Simulation summary

elementary step *SiCl2CH3 → *SiClCH3 + *Cl on tetragonal-phase MoSi2(110) with mixed Mo/Si termination / optB88-vdW//rev-vdW-DF2 (remark: the same calculation in rev-vdW-DF2 missed its lab check) / forward barrier E_a,fwd, referenced to the adsorbed reactant: 0.05 eV
reaction Al(CH3CH(CH2)CH3)3Cl* → Al(CH3CH(CH2)CH3)3* + Cl* on Al/Cu-terminated θ-CuAl2(101) / optB88-vdW//rev-vdW-DF2 (remark: the same calculation in rev-vdW-DF2 missed its lab check) / forward barrier E_a,fwd, referenced to the adsorbed reactant: 0.55 eV